Simulation summary

When gaseous Mo(NtBu)Me2 (name: (tert-butylimido)dimethylmolybdenum) is calculated with binary-encounter-Bethe (BEB) theory on G0W0 levels//ωB97X-D3(BJ) (remark: not checked against measurements), the peak total electron-impact ionization cross section is 27.1 Å² and the electron energy at the peak of the ionization cross section is 70 eV.
We ran binary-encounter-Bethe (BEB) theory on G0W0 levels//ωB97X-D3(BJ) on gaseous Pt(acac) (name: (acetylacetonato)platinum) (remark: not checked against measurements) and found that its peak total electron-impact ionization cross section is 24.5 Å² and its electron energy at the peak of the ionization cross section is 76 eV.
When gaseous NHF2 (name: difluoroamine) is calculated with binary-encounter-Bethe (BEB) theory on Hartree-Fock orbitals with an ωB97M-V threshold (remark: this method missed its lab check), the peak total electron-impact ionization cross section is 4.02 Å².